| Formula | Space group | System | Method | Remark | Result | experiment |
|---|---|---|---|---|---|---|
| rhombohedral Zn2Cd2SeTe3 | R3m | - | HSE06 | - | calculated band gap 1.29 eV | - |
| monoclinic Ge2Sb2Te5 | Cm | - | PET-OMAD-S (machine-learned potential) | - | formation energy -0.07 eV/atom | Ge2Sb2Te5 (layered tetradymite-like, P-3m1): formation enthalpy -96.16 kJ/mol (298 K, silver-saturated, extrapolated from 455-505 K, EMF of galvanic cells) |
| tetragonal TiScN2 | P4/mmm | at 5 GPa | PET-OMat-S (machine-learned potential) | without LO-TO splitting | highest zone-center phonon 604 cm-1 | - |
| trigonal VAsBr | P3m1 | -2% uniaxial strain along [1-100] | optB88-vdW | - | density of states within about 0.2 eV of the Fermi level 0.713 states/eV per atom; mean Fermi velocity 2.324 10⁵ m/s; spin polarisation near the Fermi level 17.02 %; largest spin moment on one atom 0.642 μB | - |